Calculated properties

formula  space group  case  method  result
YMnFeSi2  I-4m2  (100) surface, 5.8 Å film  DFT-LDA  electronic density of states near the Fermi level (within about 0.2 eV) 0.873 states/eV per atom; spin polarisation of the electronic states near the Fermi level -18.37 %; maximum local spin moment 2.521 Bohr magnetons
C14 Laves phase Re2Lu(10-10) surface  -  13.8 Å film  HSEsol  electronic density of states near the Fermi level (within about 0.2 eV) 0.509 states/eV per atom